First-principles data

Task: estimate the transition-state theory on r²SCAN+rVV10 (no better than guessing on published processes) result for the initial uptake of bis(tert-butylimido)bis(dimethylamido)molybdenum after the inhibitor butanal (100 Pa; a layer with a one-molecule gap in each cell wherever it stays) on bare W(110) versus amorphous Si3N4 with surface densities of 4.3 nm⁻² NH2 and 4.3 nm⁻² NH (partial pressure of the precursor: 10 Pa) (remark: this method missed its lab check on sticking probabilities; first steps on ideal surfaces, not a film's selectivity; one patch of a glass that a learned potential made; the slab has a lower form; this approach missed its lab check on selectivity; uptake on W(110) is rough).
Answer: log10[uptake rate on W(110) / uptake rate on Si3N4] at 150 °C -14.6 and log10[uptake rate on W(110) / uptake rate on Si3N4] at 250 °C -12.2

Task: estimate the r2SCAN result for the asymmetric 46.4° grain boundary (12 -11 5)/(16 -3 -5) (Σ29) in fluorite CoSi2 (remark: a lower structure may exist).
Answer: largest Voronoi-vertex distance to the nearest nucleus 2.36 Å

Task: estimate the rev-vdW-DF2 result for H atom transfer from adsorbed SiH2Br to the Si-terminated NbSi2(10-12) surface, leaving SiHBr* (remark: this method missed its lab check; further bonds break past the saddle).
Answer: activation energy from the adsorbed reactant 0.04 eV

Q: What does r²SCAN on HSE06 geometries give for B on C's site in 3C-SiC (F-43m) (3C polytype, charge +1, spin 1, about C3v symmetry, nucleus: C with 4 Si at 1.86 to 1.89 Å, 3.17 Å from the atom with the most spin, mean of 3 alike) (remark: the ground state is unsure; in a test radical the isotropic part was over 25% off the all-electron value)?
A: The isotropic HFCC for ¹³C is 2.10 MHz and the ¹³C anisotropic hyperfine parameter b (A∥ = a + 2b) is 1.79 MHz.

Q: What does PBEsol ΔSCF on r²SCAN+rVV10 geometries give for an S atom (in C2H5S; bonded to C, and to 3 Co of the surface) of the adsorbed product of the step EtSH → SEt* + H* (EtSH dissociates at a bond to H) on bare Co(0001) (coverage 1.19 per nm²) (remark: its lab check passed, but had no case like this; the product may have lower forms)?
A: The S 2p3/2 binding energy (referenced to the Fermi level, calibrated to one measured line) is 162.28 eV.

Q: What does r²SCAN+rVV10 give for an isolated Pt adatom on the bare TiN(100) surface?
A: The shortest distance to an Ti atom at the most stable adsorption site is 2.49 Å, the height h at the preferred adsorption site, above the top atom of the clean surface is 2.08 Å, the net Bader charge at the lowest-energy adsorption site is -0.82 e and the Hirshfeld spin moment (absolute value) of the adsorbed atom at its global-minimum adsorption site is 0.00 Bohr magnetons.

Task: estimate the r2SCAN result for ZrB2 (P6/mmm) (structure type AlB2, shear plane (10-11), shear direction [-12-10], other σij = 0).
Answer: Zr-B bond length (most elongated bond of this type) under a shear strain of 0% 2.549 Å, Zr-B bond length (most elongated bond of this type) under a shear strain of 1.4% 2.564 Å, Zr-B bond length (most elongated bond of this type) under a shear strain of 3.5% 2.589 Å, Zr-B bond length (most elongated bond of this type) under a shear strain of 7% 2.632 Å, Zr-B bond length (most elongated bond of this type) under a shear strain of 10.5% 2.682 Å and Zr-B bond length (most elongated bond of this type) under a shear strain of 14% 2.734 Å

Task: estimate the r²SCAN+rVV10 result for a rearranged form of bare β-Si3N4(0001), after replacing 2 N by 3 O at 2.7 places per nm² (lateral cell area of 1.50 nm²) (remark: a rebuilt layer, which a real surface needn't reach).
Answer: valence band maximum of the slab's upper half relative to vacuum -6.47 eV and LUMO level of the upper half of the slab relative to vacuum -2.67 eV

Q: What does PBEsol on HSE06 geometries give for an aluminum substitutional on silicon in quartz (SiO2) (P3_221) (charge 0, spin 1/2, about C1 symmetry, nucleus: O with 1 Si at 1.60 Å and 1 Al at 1.71 Å, 2.67 Å from the atom with the most spin) (remark: HSE06, which gave the structure, may spread the hole too far)?
A: The ¹⁷O isotropic hyperfine coupling constant is -9.32 MHz, the b(¹⁷O) in A∥ = a + 2b is -26.0 MHz and the Voronoi atomic spin population ρ is 0.170 electrons.

Task: estimate the PBE0-D3(BJ)//ωB97X-D3(BJ) result for the electron-impact fragmentation of NHBr2 gas into the cation NBr2⁺ and the atomic anion H⁻ (remark: not checked against measurements).
Answer: thermochemical threshold at 0 K 12.35 eV

Q: What does rev-vdW-DF2 give for the reaction Ir(CH2CHCH2)3(g) + 21 N2O(g) → Ir(s) + 9 CO2(g) + 9/2 H2(g) + 21 N2(g) + 3 H2O(g) (remark: this method missed its lab check, putting depositions too far uphill)?
A: The reaction energy without zero-point or thermal corrections is -49.65 eV, the ΔG at 200 °C with each gas at 1 bar is -61.87 eV, the ΔG at 300 °C with each gas at 1 bar is -64.06 eV and the ΔG at 400 °C with each gas at 1 bar is -66.30 eV.

Q: What does r²SCAN+rVV10 give for a wurtzite AlN(0001) capacitor with short-circuited Rh(001) electrodes (monodomain ferroelectric 8 cation layers thick, fcc Rh strained to be commensurate with it, sharp interfaces, layers indexed from the interface where P points into the film) (remark: not checked against measurements)?
A: The LDOS at EF (cation plane 1) is 0.015 per eV per cation, the LDOS at EF (cation plane 2) is 0.0013 per eV per cation, the LDOS at EF (cation plane 3) is 0.00017 per eV per cation, the LDOS at EF (cation plane 4) is 3e-05 per eV per cation, the LDOS at EF (cation plane 5) is 8.7e-05 per eV per cation and the LDOS at EF (cation plane 6) is 0.00080 per eV per cation.

Q: What does r2SCAN give for Cl_O in amorphous In-Ga-Zn-O (In:Ga:Zn = 2:3:1) (O site, d(Ga–O) = 1.84, 1.85 Å and d(In–O) = 2.16 Å in the defect-free cell) (remark: a learned potential made the glass; not checked against measurements; one site in one model)?
A: The incorporation energy of ½Cl2 into the O vacancy (initial charge 0, final charge +1, Fermi energy at the CBM, negative if exothermic) is -2.26 eV and the incorporation energy of ½Cl2 into the O vacancy (initial charge +2, final charge +1, Fermi energy at the CBM, negative if exothermic) is -2.35 eV.

Q: What does r2SCAN give for an O atom (bonded to 2 In and 1 Ga; 3.40 Å from the defect) at an O vacancy holding one H (charge +1; as H on metal; the missing O was bonded to 1 In, 1 Ga and 1 Zn; nearest metals Ga at 1.8 Å, Zn at 2.1 Å, In at 2.4 Å, Zn at 3.0 Å and Ga at 3.5 Å) in InGaZnO4 with an amorphous structure (remark: such values missed their lab check; a learned potential made the glass; includes a lasting rearrangement of the glass)?
A: The ¹⁷O NMR quadrupolar coupling parameter C_Q is 6.70 MHz and the electric field gradient asymmetry parameter is 0.39.

Task: estimate the HSE06 result for an aluminum substitutional on tin in rutile SnO2 (charge +1, spin 1, about C1 symmetry, nucleus: Al with 6 O at 1.84 to 2.10 Å, part of the defect, 2.09 Å from the atom with the most spin).
Answer: quadrupole coupling constant CQ(²⁷Al) 4.06 MHz, asymmetry parameter η 0.82, Voronoi atomic spin population ρ -0.014 electrons, s contribution to the site's PAW-sphere spin magnetisation -0.003 electrons, l = 1 component of the spin population in the atom's PAW sphere -0.006 electrons and d-projected spin magnetization within the atom's PAW sphere -0.003 electrons

Q: What does PBE0-D3(BJ) give for gaseous S(OiPr)2?
A: The permanent electric dipole moment is 1.30 D, the highest occupied molecular orbital (HOMO) energy is -6.16 eV, the computed frontier orbital energy gap is 6.02 eV, the zero-point vibrational correction is 520.1 kJ/mol, the standard molar entropy at 298 K is 438 J/(mol K) and the harmonic frequency of the strongest IR band is 950 cm⁻¹.

Q: What does unimolecular rate theory on PBE0-D3(BJ) give for gaseous Ir(MeCp)(chd) (10 Pa in 100 Pa of N2, chd: 1,3-cyclohexadiene) (remark: the same calculation in ωB97M-V missed its lab check on main-group rates; faster routes may be missing)?
A: The log k upper limit (base 10, k in s⁻¹) for total one-step unimolecular decomposition at 100 °C is -33.1, the log k upper limit (base 10, k in s⁻¹) for total one-step unimolecular decomposition at 200 °C is -22.1, the log k upper limit (base 10, k in s⁻¹) for total one-step unimolecular decomposition at 300 °C is -14.8, the log k upper limit (base 10, k in s⁻¹) for total one-step unimolecular decomposition at 400 °C is -9.7 and the T(k_tot,upper = 0.01 s⁻¹) for one-step unimolecular decomposition is 640 °C.

Task: estimate the HSE06 on r²SCAN geometries result for an O atom (neighbours Ga at 1.81 Å (which has 4 O), In at 2.13 Å (6 O), In at 2.18 Å (4 O); 2.62 Å from the defect) at an O vacancy holding one H (charge +1; as H on metal; the missing O was bonded to 3 In and 1 Ga; nearest metals In at 2.1 Å, Ga at 2.2 Å, In at 2.3 Å, In at 2.7 Å and Zn at 3.0 Å) in amorphous In-Ga-Zn oxide (In:Ga:Zn = 4:1:1) (remark: such values missed their lab check; a learned potential made the glass).
Answer: ¹⁷O NMR quadrupolar coupling parameter C_Q 5.65 MHz and electric field gradient asymmetry parameter 0.27

Q: What does ωB97M-V/SMD//B3LYP-D4 with no outer waters give for [Mg(OH)(H2O)5]+ in water (octahedrally coordinated, singlet spin state)?
A: The HOMO level is -9.908 eV, the ε_LUMO (orbital may be diffuse) is 0.461 eV, the ΔE_solv (continuum model) is -359.2 kJ/mol and the molecular dipole moment referenced to the center of mass is 7.98 D.

Q: What does optB88-vdW//rev-vdW-DF2 give for CCHC adsorbed on Ru(0001) precovered with 3.9 O per nm² (1.02 nm² cell) (remark: the same calculation in rev-vdW-DF2 missed its lab check on clean surfaces)?
A: The formation energy with CH4(g) and H2(g) as reference states is 4.01 eV and the change in adsorption energy relative to the clean surface (positive = weaker binding) is 0.59 eV.

Q: What does r²SCAN-D4//PBE0-D3(BJ) give for the gas-phase reaction Ni(EtCp)2 → NiH(EtCp) + cyclo[C(CHCH3)CHCHCHCH] (remark: not checked against measurements)?
A: The reaction enthalpy at 298 K is 263.3 kJ/mol.

Task: estimate the r²SCAN-D4//ωB97X-D3(BJ) result for the gas-phase electron-impact dissociative ionization NO + e⁻ → O⁺ + N + 2e⁻ (remark: not checked against measurements).
Answer: thermochemical threshold at 0 K 20.15 eV

Q: What does HSE06 ΔSCF on r²SCAN+rVV10 geometries give for a surface O atom (bonded to 3 Al, and to Mo of the adsorbate; level with the adsorbate-free surface's top heavy atom; one of 2 alike) beside reacted MoF6 (split into F4Mo (on Al and O) and 2 × F (on Al)) on bare α-Al2O3(0001) (coverage 0.73 per nm²) (remark: its lab check passed, but had no case like this; other products may be lower)?
A: The oxygen 1s ionisation energy referred to the adsorbate-free surface's vacuum level after calibration against a single measured line is 536.36 eV and the O 1s binding energy shift relative to the substrate peak is 1.13 eV.

Q: What does HSE06 on r²SCAN geometries give for a Zn atom (neighbours O at 1.92, 1.97 and 1.98 Å; nearest metal Zn at 2.87 Å; 1.93 Å from the defect) at an O vacancy (charge +1; the missing O was bonded to 1 In and 2 Zn; nearest metals Zn at 1.9 Å, Zn at 1.9 Å, In at 2.3 Å, Zn at 2.8 Å and Zn at 3.1 Å) in amorphous In-Ga-Zn oxide (In:Ga:Zn = 5:1:6) (remark: not checked against measurements; a learned potential made the glass; it may ionize in a larger cell; the isotropic part lacks core polarization; this form is never the stable one in HSE06)?
A: The isotropic part of the ⁶⁷Zn hyperfine interaction is 171 MHz, the ⁶⁷Zn HFC tensor principal value of least magnitude is 162 MHz, the intermediate-magnitude principal value of the ⁶⁷Zn hyperfine tensor is 165 MHz and the principal ⁶⁷Zn hyperfine coupling constant of largest magnitude is 186 MHz.